zinc-blende InP (F-43m), O on P's site next to O on P's site, charge +2, C2v symmetry, atom: the other of the defect's two O, with 3 In as neighbours
functional: r²SCAN
remark: the structure may be metastable in r2SCAN
maximum eigenvalue of the atom's 3×3 on-site Hessian block (all other atoms frozen): 8.92 eV/Å²
on-site force constant along the intermediate principal axis (all other atoms fixed): 8.26 eV/Å²
on-site force constant along the softest direction (all other atoms fixed): 2.82 eV/Å²

O-vacancy defect close to the Al<sub>2</sub>O<sub>3</sub> (amorphous)/ZnO(11-20) heterointerface, 3-coordinated site (all Al) in amorphous Al<sub>2</sub>O<sub>3</sub>, 2.3 Å away from interface 2
functional: HSE
remark: one site in one model; shallow levels aren't counted; a nearby site is lower; a lower state of another sort isn't counted; a lower structure may be missing
stable charge state q at E<sub>F</sub> = E<sub>V</sub> (ZnO): 2 e
most stable defect charge when the Fermi energy is at the bottom of the ZnO conduction band: 1 e

amorphous oxide with a metal composition of In:Ga:Zn = 4:1:1, O atom (bonded to 2 In and 1 Ga; to 3 In and 1 Ga without the defect; 2.62 Å from the defect) at two interstitial H from a split H2 (charge 0; as one H on metal and a hydroxyl; the metals nearest to either H are In at 1.8 Å, In at 2.6 Å, In at 2.6 Å, In at 2.6 Å and In at 2.7 Å)
functional: r²SCAN
remark: not checked against measurements; a learned potential made the glass; with the core hole its sign may differ
O 1s binding energy shift in the initial-state approximation, relative to the O mean in the pristine film: -0.38 eV
defect-induced initial-state shift in the O 1s binding energy of the same atom: 0.09 eV

formation of V(N(CH<sub>3</sub>)<sub>2</sub>)Cl<sub>3</sub> and SiH<sub>3</sub>Cl from VCl<sub>4</sub> and SiH<sub>3</sub>N(CH<sub>3</sub>)<sub>2</sub> by gas-phase ligand exchange
functional: r2SCAN-D4//ωB97X-D3(BJ)
remark: not checked against measurements
enthalpy change from reactants to products at 298 K: -55.2 kJ mol⁻¹

H-covered GaN(10-10) at a coverage of 18.3 H atoms/nm², starting from the clean surface, in-plane supercell area: 0.99 nm2
functional: r2SCAN+rVV10
remark: a rebuilt layer, which a real surface needn't reach; from a provisional projection
average Ga-N back-bond ICOHP before surface modification (bonds that stay intact, surface Ga that receives 1 added H): -6.69 eV
average Ga-N back-bond ICOHP after surface modification (unbroken bonds, surface Ga with 1 added H): -5.32 eV

HfO2 (Pca21), La on Hf's site, charge 0, spin 1/2, about C1 symmetry, nucleus: O with 3 Hf at 2.11 to 2.24 Å and 1 La at 2.43 Å, 4.66 Å from the atom with the most spin
functional: HSE
remark: a lower, rearranged state exists; the electron may be partly the host's own
¹⁷O hyperfine coupling (A<sub>xx</sub> + A<sub>yy</sub> + A<sub>zz</sub>)/3: -3.77 MHz
¹⁷O dipolar hyperfine coupling T (A∥ = a<sub>iso</sub> + 2T): -2.97 MHz
oxygen-17 quadrupole coupling constant (QCC): -1.60 MHz
η: 0.87
∫(ρ↑ − ρ↓) dV over the atom's Voronoi cell: 0.017 electrons
atomic s spin population ρ<sub>s</sub> (PAW sphere): 0.001 electrons

amorphous HfO<sub>2</sub> on an amorphous InGaZnO<sub>4</sub> substrate, Ga atom (bonded to 5 O at 1.85 to 2.09 Å; 2.2 Å from the defect's centre; 3.2 Å into the amorphous InGaZnO4 from the interface) at interstitial H (charge +1; 1.0 Å into the amorphous InGaZnO4 from the interface) in a stack
functional: HSE06 ΔSCF
remark: atoms' shifts narrowly missed their lab check; one small model of the interface
change in the same atom's Ga 2p binding energy on introducing the defect: 0.72 eV

bare β-Ga2O3(010), ordered monolayer of the amine C6H7N (R-NH2 → RNH2*, R = phenyl), 1.46 molecules per nm², 1 per cell
functional: r2SCAN+rVV10 on rev-vdW-DF2 geometries
remark: this kind of calculation missed its lab check; such changes were mostly too negative
coating-induced work function change Δφ from the vacuum level shift under flat-band conditions: -1.60 eV

clean (110) surface of tantalum, N atom (in H3N2; bonded to H and N, and to 2 Ta of the surface) of the adsorbed product of the step N2H4 → NHNH2* + H* (N2H4 dissociates at a bond to H), adsorbed at a surface density of 0.81 × 10¹⁴ per cm²
functional: r2SCAN on r2SCAN+rVV10 geometries
remark: the product may have lower forms
net Bader charge of the nitrogen atom in the ground state: -1.00 e
Bader atomic charge q(N) in the core-hole final state, hole charge counted: -0.99 e
adsorbate Bader electron gain in the core-hole state (overstates charge transfer): 0.55

h-boron nitride, point defect Si<sub>B</sub>, overall spin moment 0 μB when the defect charge is +1, 1 μB when it is 0
functional: r2SCAN + one-dimensional multiphonon theory with HSE06 coupling
remark: one vibration describes it poorly; such values missed their lab check badly, and real capture can be far faster
σ<sub>p</sub> (direct multiphonon, 300 K, q = 0): 3.7e-19 cm²

gaseous InMe2(OiPr), name: isopropoxodimethylindium
functional: binary-encounter-Bethe (BEB) theory on G0W0 levels//ωB97X-D3(BJ)
remark: not checked against measurements
⟨σ<sub>ion</sub> v⟩ for Maxwellian electrons at kT_e = 2 eV: 5.4e-16 m³/s
⟨σ<sub>ion</sub> v⟩ for Maxwellian electrons at kT_e = 3 eV: 4.3e-15 m³/s
⟨σ<sub>ion</sub> v⟩ for Maxwellian electrons at kT_e = 5 eV: 2.8e-14 m³/s
⟨σ<sub>ion</sub> v⟩ for Maxwellian electrons at kT_e = 10 eV: 1.5e-13 m³/s

Si(111), with one OH on each top Si atom, reaction O-H* + InMe3 → O-InMe2* + CH4 (first ligand exchange), computational cell spanning 1.15 nm^2
functional: r2SCAN+rVV10
product bond length r(In–O) for the newly formed bond: 2.07 Å

elementary step MoCl<sub>4</sub>* → MoCl<sub>3</sub>* + Cl* on CO-covered Mo(110) with 10.7 preadsorbed CO per nm², periodic surface cell of 1.12 square nanometres
functional: optB88-vdW//rev-vdW-DF2
remark: the same calculation in rev-vdW-DF2 missed its lab check on clean surfaces' barriers; the saddle has no imaginary mode on a rigid slab; it binds differently on the clean surface
transition-state destabilisation relative to the clean surface, both energies referenced to the gas (positive = less stable): 4.99 eV

gallium(III) arsenide, Ga<sub>As</sub>–V<sub>As</sub> pair, charge +1, atom: Ga with 3 Ga at 2.42 to 2.48 Å, part of the defect
functional: PBEsol ΔSCF on r2SCAN geometries
remark: such values missed their lab check, which had only other elements; one k-point can split like atoms by about 0.3 eV; less sure, as charge may have moved towards the hole
Ga 2p core-level shift (CLS) referenced to the ideal bulk crystal: -0.36 eV

wurtzite-type AlN with boron substituted on 8.33% and yttrium on 8.33% of the cation sites, no applied stress, one quasirandom Al<sub>40</sub>B<sub>4</sub>Y<sub>4</sub>N<sub>48</sub> supercell, single-domain homogeneous reversal by way of the h-BN-type structure
functional: LDA
remark: not checked against measurements
activation barrier for ferroelectric switching: 239.4 meV per formula unit
total energy change on polarization reversal with the dopant configuration frozen: -9.2 meV per formula unit

iridium monosilicide (Pnma), vacancy-assisted Pd migration, at a Si lattice site with a paired Si vacancy, cell axes ordered b < a < c
functional: r²SCAN
Bader charge on Pd at the saddle point: -0.33 e
m_Pd at the TS: 0 μB
defect relaxation volume in the saddle-point configuration: 2.9 Å³
minimum Pd-Si distance at the transition state: 2.27 Å
minimum Pd-Ir distance at the transition state: 2.60 Å